DFT results

Q: What does r²SCAN+rVV10 give for La2 Pa1 Rb2 S6 (C2/m)?
A: The mean Bader basin volume (Rb) is 29.3 Å³, the mean Bader basin volume (La) is 21.6 Å³, the mean Bader basin volume (Pa) is 20.5 Å³ and the mean Bader basin volume (S) is 35.6 Å³.

Task: estimate the r2SCAN meta-GGA result for As1 Te1 Ti1 (Immm).
Answer: unscreened plasma energy of free electrons 1.59 eV, least unscreened plasma energy over polarisations 1.18 eV, lowest plasmon 19.31 eV, sunlight absorbed by an opaque piece 47 %, daylight through a 10 nm film 22 % and width of hyperbolic range 0.00 eV

Q: What does r2SCAN meta-GGA give for Al3 Ca3 Pd1 (C2/m)?
A: The formation energy is -0.45 eV per atom.

Q: What does r²SCAN+U give for CuSeO3 (Pbca)?
A: The mean Bader charge (Cu) is 1.27 e, the mean Bader charge (Se) is 2.10 e and the mean Bader charge (O) is -1.12 e.

Task: estimate the r2SCAN meta-GGA result for Ga3 Nb12 Pt1 (Pmmm).
Answer: resistivity times mean free path along worst axis 18.7 ×10⁻¹⁶ Ω m²

Q: What does HSE06 hybrid DFT give for CsPdI2Br6 (C2)?
A: The theoretical band gap is 1.28 eV.

Task: estimate the r²SCAN+rVV10 result for La1 Se4 Th3 (Cmmm).
Answer: nearest neighbours (Th–Se) 2.96 Å and nearest neighbours (La–Se) 2.99 Å

Q: What does r2SCAN meta-GGA give for Al1 Ru2 Sc2 (Immm)?
A: The interband ε2 (0.5 eV) is 53, the interband ε2 (0.75 eV) is 40, the interband ε2 (1 eV) is 44, the interband ε2 (1.25 eV) is 35, the interband ε2 (1.5 eV) is 29 and the interband ε2 (2 eV) is 21.

Q: What does r2SCAN meta-GGA give for Pt1 Sb3 Zr5 (P63/mcm)?
A: The electrons per atom (filled shells, Sb 5p) is 3.6 and the band centre from the Fermi level (filled shells, Sb 5p) is -3.62 eV.

Task: estimate the r²SCAN+rVV10 result for Am1 S3 Tl3 (P21/m).
Answer: states at the Fermi level per eV per atom of its element (Tl 6s) 0.006, states at the Fermi level per eV per atom of its element (Tl 6p) 0.029, states at the Fermi level per eV per atom of its element (Am 6d) 0.039, states at the Fermi level per eV per atom of its element (Am 5f) 1.97 and states at the Fermi level per eV per atom of its element (S 3p) 0.19

Q: What does r2SCAN meta-GGA give for Ag1 Fe1 Pd1 Pt1 (P4mm)?
A: The nearest neighbours (Fe–Pt) is 2.59 Å, the nearest neighbours (Fe–Pd) is 2.61 Å and the nearest neighbours (Pd–Ag) is 2.86 Å.

Task: estimate the r²SCAN+U+rVV10 result for Co1 I6 Ti1 (C2/m).
Answer: mean Bader basin volume (Co) 12.5 Å³, mean Bader basin volume (Ti) 10.3 Å³ and mean Bader basin volume (I) 43.6 Å³

Q: What does r2SCAN meta-GGA give for Ni1 Y3 (Pnma)?
A: The nearest neighbours (Y–Ni) is 2.70 Å.

Task: estimate the r²SCAN+rVV10 result for Fr3 P1 (P63/mmc).
Answer: field gradient Vzz (P) 0.30 ×10²¹ V/m² and field gradient's asymmetry (P) 0.00

Q: What does r2SCAN meta-GGA give for ScAg3Zn2 (P63/mmc)?
A: The interband ε2 (3 eV) is 10 and the interband ε2 (5 eV) is 5.5.

Q: What does r2SCAN meta-GGA give for SrMgPt2Ga (I-4m2)?
A: The permittivity at 633 nm (ε1) is -4.7 and the permittivity at 633 nm (ε2) is 12.